{"compound": "β-HfMo2O8", "space_group": "C2/c", "system": "-3% uniaxial strain along [100]", "method": "HSE", "computed direct gap E_g,dir [eV]": 4.544, "ΔE vs. the undeformed cell [meV per atom]": 3.376, "uniaxial stress σ (positive in tension) [GPa]": -2.579}
{"compound": "ordered Zn₀.₅Hg₀.₅SnO₃", "space_group": "R3, rhombohedral", "method": "GW (G₀W₀@r2SCAN)", "computed direct gap E_g,dir [eV]": 1.983}
{"compound": "LN-type ZnSnO₃", "system": "under biaxial strain of +1% in the (112̄0) plane", "observed": "unstrained ZnSnO3 (R3c): band gap = 3.4 eV", "method": "HSE", "computed direct gap E_g,dir [eV]": 3.004}
{"compound": "MoCl₆", "space_group": "P3̄1m, trigonal", "system": "at a pressure of 0.5 GPa", "method": "HSE06+D3", "computed direct gap E_g,dir [eV]": 1.977}
{"compound": "33R-SiC", "system": "under biaxial strain of -0.5% in the (112̄0) plane", "observed": "unstrained SiC (3C, F-43m): smallest direct gap = 6.0 eV (298 K)", "method": "GFN1-xTB (tight binding)", "computed direct gap E_g,dir [eV]": 3.036}
{"compound": "Pb₃SnSTe₃", "space_group": "R3m, rhombohedral", "method": "HSE", "computed direct gap E_g,dir [eV]": 0.803, "m_h* (harmonic average over directions) [m₀]": 0.132}
{"compound": "CaZn₇S₅Se₃", "space_group": "P3m1, trigonal", "method": "GGA-PBEsol", "computed direct gap E_g,dir [eV]": 1.311}
{"compound": "KAu₃S₂", "space_group": "P3̄m1, trigonal", "method": "r2SCAN+D3(BJ)", "computed direct gap E_g,dir [eV]": 2.445}
{"compound": "ordered InSe₀.₂₅S₀.₇₅", "space_group": "Cm, monoclinic", "method": "HSE06+D3(BJ)", "computed direct gap E_g,dir [eV]": 1.490}
{"compound": "Ti2CN4", "space_group": "P-3m1", "method": "r2SCANh+SOC", "computed direct gap E_g,dir [eV]": 2.485}
{"compound": "bismite (Bi₂O₃)", "system": "at a pressure of 15 GPa", "observed": "Bi2O3 (β, tetragonal, P-421c) at ambient pressure: band gap = 2.58 eV", "method": "DD-RSH-CAM", "computed direct gap E_g,dir [eV]": 3.355}
{"compound": "InGa2P2As", "space_group": "I-4m2", "system": "+3.6% biaxial strain in the (001) plane, other dimensions held", "method": "SCAN0", "computed direct gap E_g,dir [eV]": 1.686}